Simulation summary

diffusion of the interstitial H along the coincidence interface of Si-terminated CoSi2(111) with N-terminated wurtzite AlN(000-1), matched at 9:13 surface cells, rotated by 13.9°, AlN strained by 0.7% and 0.7% | RPBE (remark: the same calculation in r2SCAN missed its lab check; an idealized interface) | defect segregation energy with respect to bulk CoSi2 (negative = bound): -0.86 eV